Computed values

rhombohedral Si₆H₁₂N₃OP (#160) by MACE-MPA-0+D3(BJ) (machine-learned potential) (remark: doubtful: it relaxed to a cell whose proportions differ from the given one's by over 8%) → volume 12 Å³/atom
tetragonal ZrNiZnSi₂ (#119) by DFT (LDA) → volume 14 Å³/atom